Computed values

Sr2AgAl [P21/m], (010) surface, 11.6 Å film; vdW-DF3-opt2 (remark: doubtful: it includes the strain energy of another functional's geometry); surface energy 0.67 J m-2